DFT results

formula, space group, method, result
Ba3PSb, Pmmn, HSE06, calculated band gap 1.1 eV
Al3InPSb3, R3m, r²SCAN, volume per atom 29 Å³ per atom
TiMo3Si8, Pm, MS-B86bl, density of states N(E) averaged over approximately EF ± 0.4 eV 0.333 states/eV per atom
Y2PdZn, P4/mmm, SevenNet-l3i5 (machine-learned potential), ΔHf -0.6 eV/atom